Simulation summary

Within GGA-PBEsol, Ba2SiS4 in P21/m is found to have a V/N of 26.0 Å3/atom.

Pd4AuSn in C2/m (+1.5% uniaxial strain along [001]) was studied in r2SCAN+SOC, where its electronic density of states near the Fermi level (within about 0.2 eV) equals 0.379 states/eV per atom, its strain-induced change in total energy equals 0.986 meV/atom and its longitudinal stress in uniaxial tension (+) or compression (−) equals 1.257 GPa.

Within r²SCAN, Ag₂GeHgTe₄ in I4̄, no. 82 (-1.5% biaxial strain in the (001) plane) is found to have a lowest zone-centre optic mode frequency (negative when imaginary) of 20.30 cm-1.

Within HISS, O₆Ra₂TeZn in Fm3̄m, no. 225 is found to have a calculated band gap E_g of 3.64 eV.